Computed values

When a Rh atom occupying a Hf lattice site (Rh(Hf)) in monoclinic HfO2 in P21/c (net spin 1 μB at charge -2 and 0 μB at charge -3, in a metastable form at charge -3) is calculated with r²SCAN (remark: a lower electronic state was found; such values missed their lab check), the relaxation energy (charge -2, from the geometry of charge -3) is 1.83 eV and the relaxation energy (charge -3, from the geometry of charge -2) is 1.64 eV. When C at an interstitial site (C(i)) in β-Si3N4 in P63/m (net spin 1 μB at charge +1 and 2 μB at charge 0, in a metastable form at charge +1) is calculated with r²SCAN (remark: a lower electronic state was found; from an extrapolated curve; such values missed their lab check), the relaxation energy (charge +1, from the geometry of charge 0) is 1.62 eV. When a Si vacancy defect (Vac(Si)) in alpha-quartz SiO2 in P3221 (net spin 1 μB at charge -3 and 0 μB at charge -4, in a metastable form at charge -3) is calculated with r²SCAN (remark: an unsure charge correction; less sure for a partly filled level; such values missed their lab check), the relaxation energy (charge -3, from the geometry of charge -4) is 0.74 eV, the Huang Rhys factor (charge -3, from the geometry of charge -4) is 13, the effective phonon energy (charge -3, along the -3/-4 configuration coordinate) is 41 meV, the relaxation energy (charge -4, from the geometry of charge -3) is 0.77 eV, the Huang Rhys factor (charge -4, from the geometry of charge -3) is 13 and the effective phonon energy (charge -4, along the -3/-4 configuration coordinate) is 44 meV. When Ru at an interstitial site (Ru(i)) in α-Al2O3 (net spin 1 μB at charge -1 and 0 μB at charge -2) is calculated with HSE06 (remark: one charge is never the lowest (negative U); such values missed their lab check), the relaxation energy (charge -1, from the geometry of charge -2) is 1.67 eV, the Huang Rhys factor (charge -1, from the geometry of charge -2) is 49, the effective phonon energy (charge -1, along the -1/-2 configuration coordinate) is 28 meV, the relaxation energy (charge -2, from the geometry of charge -1) is 1.74 eV, the Huang Rhys factor (charge -2, from the geometry of charge -1) is 41 and the effective phonon energy (charge -2, along the -1/-2 configuration coordinate) is 36 meV. We ran HISS on a gallium–nitrogen divacancy (Vac(Ga)–Vac(N)) in wurtzite GaN in P63mc (net spin 2 μB at charge +2 and 1 μB at charge +1) (remark: such values missed their lab check) and found that its relaxation energy (charge +2, from the geometry of charge +1) is 0.71 eV, its Huang Rhys factor (charge +2, from the geometry of charge +1) is 17, its effective phonon energy (charge +2, along the +2/+1 configuration coordinate) is 37 meV, its relaxation energy (charge +1, from the geometry of charge +2) is 0.74 eV, its Huang Rhys factor (charge +1, from the geometry of charge +2) is 17 and its effective phonon energy (charge +1, along the +2/+1 configuration coordinate) is 39 meV. We ran DD-r²SCAN on a Sn atom occupying an In lattice site next to an O vacancy defect (Sn(In)–Vac(O)) in monoclinic InGaZnO4 in P2/m (with its cations ordered, on the In site with 6 O neighbours at a mean 2.19 Å and the O site with 1 Ga + 3 In neighbours at a mean 2.15 Å, net spin 0 μB at charge +3 and 1 μB at charge +2, in a metastable form at charge +2) (remark: one charge is never the lowest (negative U); the pair isn't bound at some charges; such values missed their lab check) and found that its relaxation energy (charge +3, from the geometry of charge +2) is 1.27 eV. When Zn at an interstitial site (Zn(i)) in diamond cubic Si (net spin 0 μB at charge +2 and 1 μB at charge +1) is calculated with r²SCAN (remark: such values missed their lab check), the relaxation energy (charge +2, from the geometry of charge +1) is 0.01 eV, the Huang Rhys factor (charge +2, from the geometry of charge +1) is 0.32, the effective phonon energy (charge +2, along the +2/+1 configuration coordinate) is 33 meV, the relaxation energy (charge +1, from the geometry of charge +2) is 0.01 eV, the Huang Rhys factor (charge +1, from the geometry of charge +2) is 0.32 and the effective phonon energy (charge +1, along the +2/+1 configuration coordinate) is 33 meV. We ran HISS on S on Si's site in 4H-SiC in P63mc (on the quasi-cubic site of Si, net spin 0 μB at charge +2 and 1 μB at charge +1) (remark: the same atoms are lower as another defect; such values missed their lab check) and found that its relaxation energy (charge +2, from the geometry of charge +1) is 1.50 eV, its Huang Rhys factor (charge +2, from the geometry of charge +1) is 20, its effective phonon energy (charge +2, along the +2/+1 configuration coordinate) is 75 meV, its effective phonon energy (charge +1, along the +2/+1 configuration coordinate) is 48 meV and its emission width at 0 K (hole capture at charge +1) is 0.53 eV. We ran r²SCAN on an Al atom occupying a Zr lattice site (Al(Zr)) in monoclinic ZrO2 in P21/c (net spin 1 μB at charge 0 and 0 μB at charge -1) (remark: the same atoms are lower as another defect; from an extrapolated curve; such values missed their lab check) and found that its relaxation energy (charge 0, from the geometry of charge -1) is 0.66 eV and its Huang Rhys factor (charge 0, from the geometry of charge -1) is 16.